1. Ge5Si6Te10Se79 glass (at.%): r²SCAN with HSE06's shift (remark: a learned potential made the glass; this method failed a lab check: Tauc gap, between like materials) computed Tauc optical gap 1.35 eV
2. TiO2–Nb2O5 glass (84.4 mol% TiO2, 15.6 mol% Nb2O5): r²SCAN+rVV10 (remark: a learned potential made the glass) density 4.101 g/cc, modulus of elasticity 106 GPa, avg. CN of cations 5.62, average bond length d_avg 1.951 angstrom, energy of formation -3.16 eV atom⁻¹
3. amorphous Zr64Hf16Al12Si8 oxynitride with 45% N: r²SCAN with HSE06's shift (remark: a learned potential made the glass) computed Tauc optical gap 3.24 eV, index of refraction at 633 nm 2.442
4. SiO2–ZnO glass (86 mol% SiO2, 14 mol% ZnO): r²SCAN+rVV10 (remark: a learned potential made the glass) density 2.505 g/cc, modulus of elasticity 66.0 GPa, avg. CN of cations 3.94, average bond length d_avg 1.662 angstrom, energy of formation -2.81 eV atom⁻¹
5. Al0.5Hf0.5O1.27N0.32 glass: r2SCAN meta-GGA (remark: a learned potential made the glass) static dielectric constant 15.3
6. Nb2O5–Al2O3 glass (53 mol% Nb2O5, 47 mol% Al2O3): r²SCAN+rVV10 (remark: a learned potential made the glass) density 4.046 g/cc, modulus of elasticity 101 GPa, avg. CN of cations 5.16, average bond length d_avg 1.900 angstrom, energy of formation -2.99 eV atom⁻¹
7. HfO2–SiO2–MgO–Al2O3 glass (63.9 mol% HfO2, 19.6 mol% SiO2, 13.4 mol% MgO, 3.1 mol% Al2O3): r2SCAN meta-GGA (remark: a learned potential made the glass) static dielectric constant 14.2
8. Si9Se91 glass (at.%): r2SCAN meta-GGA (remark: a learned potential made the glass) static dielectric constant 8.14
9. Si39Sb19Te11Se31 glass (at.%): r²SCAN+rVV10 (remark: a learned potential made the glass) density 4.143 g/cc, modulus of elasticity 30.5 GPa, average atomic coordination 2.99, average bond length d_avg 2.474 angstrom, energy of formation -0.0987 eV atom⁻¹
10. amorphous Al58Hf42 oxide: r²SCAN with HSE06's shift (remark: a learned potential made the glass) computed Tauc optical gap 5.73 eV, index of refraction at 633 nm 1.888
11. amorphous Sn39Ga23In21Mg17 oxide: r²SCAN+rVV10 (remark: a learned potential made the glass) density 5.964 g/cc, modulus of elasticity 113 GPa, avg. CN of cations 5.36, average bond length d_avg 2.049 angstrom, energy of formation -1.97 eV atom⁻¹
12. amorphous Si40Hf35Zr25 oxide: r2SCAN meta-GGA (remark: a learned potential made the glass) static dielectric constant 11.8
13. Ga28Ge16Te56 glass (at.%): r2SCAN meta-GGA (remark: a learned potential made the glass) static dielectric constant 19.4
14. amorphous Hf84La16 oxynitride with 19% N: r²SCAN with HSE06's shift (remark: a learned potential made the glass) computed Tauc optical gap 3.92 eV, index of refraction at 633 nm 2.213
15. In20Ge37Te13S30 glass (at.%): r²SCAN+rVV10 (remark: a learned potential made the glass) density 4.895 g/cc, modulus of elasticity 39.0 GPa, average atomic coordination 3.35, average bond length d_avg 2.594 angstrom, energy of formation -0.190 eV atom⁻¹
16. Ge5As24Sb22Se49 glass (at.%): r2SCAN meta-GGA (remark: a learned potential made the glass) static dielectric constant 17.2
17. SnO2–GeO2–In2O3 glass (61.1 mol% SnO2, 27.8 mol% GeO2, 11.1 mol% In2O3): r2SCAN meta-GGA (remark: a learned potential made the glass) static dielectric constant 13.3
18. HfO2–Al2O3–TiO2 glass (51.2 mol% HfO2, 16.3 mol% Al2O3, 32.6 mol% TiO2): r2SCAN meta-GGA (remark: a learned potential made the glass) static dielectric constant 19.4
19. Zr0.73Hf0.27O1.69N0.21 glass: r²SCAN+rVV10 (remark: a learned potential made the glass) density 6.622 g/cc, modulus of elasticity 147 GPa, avg. CN of cations 6.36, average bond length d_avg 2.133 angstrom, energy of formation -3.43 eV atom⁻¹
20. Ta2O5–TiO2–GeO2–HfO2 glass (35.1 mol% Ta2O5, 28.4 mol% TiO2, 27 mol% GeO2, 9.5 mol% HfO2): r²SCAN+rVV10 (remark: a learned potential made the glass) density 6.279 g/cc, modulus of elasticity 88.1 GPa, avg. CN of cations 5.34, average bond length d_avg 1.928 angstrom, energy of formation -2.87 eV atom⁻¹
21. SiO2–SrO–CaO glass (59 mol% SiO2, 33 mol% SrO, 8 mol% CaO): r²SCAN with HSE06's shift (remark: a learned potential made the glass) computed Tauc optical gap 6.15 eV, index of refraction at 633 nm 1.613
22. Al2O3–SrO–SiO2 glass (44.9 mol% Al2O3, 47.8 mol% SrO, 7.2 mol% SiO2): r²SCAN with HSE06's shift (remark: a learned potential made the glass) computed Tauc optical gap 5.40 eV, index of refraction at 633 nm 1.679
23. Si18Sb7Se75 glass (at.%): HSE06 hybrid DFT (remark: a learned potential made the glass) computed energy gap excluding band tails 2.46 eV
24. amorphous Al54Hf46 oxynitride with 31% N: r²SCAN with HSE06's shift (remark: a learned potential made the glass) computed Tauc optical gap 3.98 eV, index of refraction at 633 nm 2.075
25. Ta2O5–SiO2–ZrO2 glass (58.7 mol% Ta2O5, 23.8 mol% SiO2, 17.5 mol% ZrO2): r2SCAN meta-GGA (remark: a learned potential made the glass) static dielectric constant 15.2
26. amorphous Hf50Al37Ta13 oxide: r²SCAN with HSE06's shift (remark: a learned potential made the glass) computed Tauc optical gap 5.13 eV, index of refraction at 633 nm 1.993
27. Ga2O3–ZnO glass (44.9 mol% Ga2O3, 55.1 mol% ZnO): r2SCAN meta-GGA (remark: a learned potential made the glass) static dielectric constant 11.4
28. amorphous Si42Sr29Y29 oxide: r2SCAN meta-GGA (remark: a learned potential made the glass) ΔEf -3.328 eV atom⁻¹
29. Si19As15Sb12S54 glass (at.%): r²SCAN+rVV10 (remark: a learned potential made the glass) density 2.873 g/cc, modulus of elasticity 14.3 GPa, average atomic coordination 2.67, average bond length d_avg 2.297 angstrom, energy of formation -0.399 eV atom⁻¹
30. ZrO2–Ta2O5–SiO2 glass (89 mol% ZrO2, 4.7 mol% Ta2O5, 6.3 mol% SiO2): r²SCAN+rVV10 (remark: a learned potential made the glass) density 5.664 g/cc, modulus of elasticity 139 GPa, avg. CN of cations 6.39, average bond length d_avg 2.107 angstrom, energy of formation -3.56 eV atom⁻¹
31. Al2O3–TeO2 glass (27.4 mol% Al2O3, 72.6 mol% TeO2): r²SCAN+rVV10 (remark: a learned potential made the glass) density 4.699 g/cc, modulus of elasticity 61.5 GPa, avg. CN of cations 4.16, average bond length d_avg 1.872 angstrom, energy of formation -1.91 eV atom⁻¹
32. amorphous In59Sn31Zn10 oxide: r²SCAN+rVV10 (remark: a learned potential made the glass) density 6.655 g/cc, modulus of elasticity 109 GPa, avg. CN of cations 5.59, average bond length d_avg 2.116 angstrom, energy of formation -1.75 eV atom⁻¹